Simulation summary

shorted metal-ferroelectric-metal structure of Pca2_1 ZrO2(001) with Hf(0001) as top and bottom electrodes, 8 cation planes thick, hcp Hf strained to fit the film, abrupt single-domain model, polarization counted from cubic fluorite, at the interface that the polarization points away from; r2SCAN+rVV10 (remark: not checked against measurements); areal density of contacts from the film's O to the electrode's Hf: 22.5 per nm²; shortest length of contacts from the film's O to the electrode's Hf: 2.13 Å; mean length of contacts from the film's O to the electrode's Hf: 2.23 Å; areal density of contacts from the film's Zr to the electrode's Hf: 26.3 per nm²; shortest length of contacts from the film's Zr to the electrode's Hf: 3.08 Å; mean length of contacts from the film's Zr to the electrode's Hf: 3.54 Å